Computed values

Within r2SCAN, BaAl3Si [I4mm] is found to have a real part of the relative permittivity at 633 nm of 6.2 and an ε″(633 nm) of 27.
Within r2SCAN, Rh4Pt5Cu [P4/mmm] is found to have an Im ε_inter at ħω = 0.5 eV of 245, an Im ε_inter at ħω = 0.75 eV of 108, an Im ε_inter at ħω = 1 eV of 62, an Im ε_inter at ħω = 1.25 eV of 43, an Im ε_inter at ħω = 1.5 eV of 36 and an Im ε_inter at ħω = 2 eV of 24.
AgCr3O8 [C2/m] was studied in HSE06, where its maximum absolute site-projected moment within Cr spheres equals 2.38 Bohr magnetons.
Within r2SCAN+rVV10, Tl3SrGa3I8 [R-3m] is found to have a distance to the convex hull of 90 meV per atom, a cohesive energy of the solid of 2.75 eV/atom, a calculated density of 5.27 g cm⁻³ and a formation energy E_f calculated with spin–orbit coupling (SOC) of -0.728 eV/atom.
Fr2Mg3F8 [C2/m] was studied in r2SCAN shifted to the HSE06 gap, where its principal refractive index at 589 nm (axis close to the bc-plane normal) equals 1.46, its principal index of refraction at λ = 589 nm with vibration direction 5° from c equals 1.47 and its refractive index n along [010] at λ = 589 nm equals 1.48.
RbLiZnSe2 [I-4m2] was studied in HSE06, where its calculated minimum vertical gap between the valence and conduction bands equals 2.92 eV, its calculated SOC-corrected band gap equals 2.78 eV and its calculated smallest direct gap including spin–orbit coupling (SOC) equals 2.78 eV.
Within r2SCAN, Na3Sr2OsO6 [C2/m] is found to have an Os spin moment magnitude (with SOC) of 1.39 Bohr magnetons.
KMgAuSe2 [Cmme] was studied in r2SCAN+rVV10, where its absolute value of the nuclear quadrupole coupling constant of magnesium equals 6.73 MHz, its highest-frequency Mg NQR line equals 2.00 MHz, its selenium electric field gradient (Vzz) equals 18.2 ×10²¹ V/m² and its EFG asymmetry parameter η at the Se site equals 0.35.
Within r2SCAN, Mg2Rh3P [R-3m] is found to have a Rh 4d electron count per atom (filled states) of 8.5, a normalized first moment of the occupied Rh 4d projected density of states about EF of -2.53 eV, a P 3p electron count per atom (filled states) of 3.6 and a normalized first moment of the occupied P 3p projected density of states about EF of -5.13 eV.
Within r2SCAN, Ta2SiC [P63/mmc] is found to have a C11 of 326 GPa, a C12 of 162 GPa, a C13 of 197 GPa, a C33 of 386 GPa and a C44 of 215 GPa.
Sr2Pt3AlGe4 [P-4m2] was studied in r2SCAN, where its average partial charge on strontium by Bader partitioning equals 1.41 e, its average partial charge on platinum by Bader partitioning equals -1.22 e, its average partial charge on aluminum by Bader partitioning equals 1.54 e and its average partial charge on germanium by Bader partitioning equals -0.17 e.
ZrCo2GaAl4 [I4/mmm] was studied in r2SCAN, where its Im ε_inter at ħω = 0.5 eV equals 37, its Im ε_inter at ħω = 0.75 eV equals 28, its Im ε_inter at ħω = 1 eV equals 27, its Im ε_inter at ħω = 1.25 eV equals 27, its Im ε_inter at ħω = 1.5 eV equals 21 and its Im ε_inter at ħω = 2 eV equals 18.
Within r2SCAN, LaNi2SnSb [P4/nmm] is found to have an Im ε_inter at ħω = 3 eV of 10 and an Im ε_inter at ħω = 5 eV of 8.7.
Zr6CN2 [P-31m] was studied in r2SCAN, where its Im ε_inter at ħω = 3 eV equals 11 and its Im ε_inter at ħω = 5 eV equals 8.9.
LiBiZnF6 [P-31c] was studied in r2SCAN with spin–orbit coupling, where its valence-band spin splitting equals 0.00 meV, its k-linear spin-splitting coefficient of the valence band equals 0.00 eV Å, its CB spin splitting equals 0.00 meV and its spin-splitting coefficient αCB equals 0.00 eV Å.
BaPbHgCl6 [P-31c] was studied in r2SCAN+rVV10, where its average atomic basin volume of barium from Bader analysis equals 28.4 Å^3, its average atomic basin volume of lead from Bader analysis equals 24.2 Å^3, its average atomic basin volume of mercury from Bader analysis equals 19.6 Å^3 and its average atomic basin volume of chlorine from Bader analysis equals 34.7 Å^3.
Li2BeSiTe4 [I-4] was studied in r2SCAN+rVV10, where its pressure coefficient of the band gap dE_g/dP equals -53.6 meV/GPa, its calculated band-gap deformation potential dE_g/d ln V equals 1.85 eV, its calculated slope of the minimum direct gap vs. ln(V/V0) equals 2.94 eV and its B equals 34.6 GPa.
Within r2SCAN, HfTiSi [P-62m] is found to have an average partial charge on hafnium by Bader partitioning of 1.17 e, an average partial charge on titanium by Bader partitioning of 1.02 e and an average partial charge on silicon by Bader partitioning of -2.19 e.
Within HSE06, LiCa2CuN2 [P42/mnm] is found to have a calculated band gap of 2.1 eV.
Within r2SCAN, MnAu [P4/mmm] (remark: metallic, and in good metals electrons carry most of the heat) is found to have an electronic contribution to the thermal conductivity (WF law, PBEsol, 300 K) of 35 W/mK, a bulk modulus divided by modulus of rigidity of 3.18, a vl of 3.69 km/s, a transverse acoustic velocity of 1.74 km/s, an average elastic wave velocity vm of 1.96 km/s, a TD of 229 K and a lower limit of lattice thermal conductivity of 0.62 W/mK.
Within r2SCAN, Ca3MgAl3Ge2 [P-62m] is found to have a CIE L* of 82, a redness (a*) of -1, a CIE b* of 4 and a CIE 1976 a,b chroma of 4.
PdTeS [C2/m] was studied in r2SCAN, where its shear modulus of elasticity equals 23.9 GPa, its elastic modulus (E) equals 61.6 GPa, its Poisson's ratio (μ) equals 0.29, its calculated density equals 6.52 g cm⁻³, its B equals 42.0 GPa and its universal elastic anisotropy (AU) equals 2.2.
Sr2NiIrIn4 [Amm2] was studied in r2SCAN, where its Ni 3d electron count per atom (filled states) equals 9.0, its normalized first moment of the occupied Ni 3d projected density of states about EF equals -1.45 eV, its Ir 5d electron count per atom (filled states) equals 8.3, its normalized first moment of the occupied Ir 5d projected density of states about EF equals -2.11 eV, its In 5s electron count per atom (filled states) equals 1.3 and its normalized first moment of the occupied In 5s projected density of states about EF equals -5.63 eV.
Within r2SCAN+U, Li2Cr3WO8 [Cc] is found to have a width of the fully spin-polarized energy window below the VBM of 0.88 eV and an E_CBM(opposite spin) − E_CBM of 0.43 eV.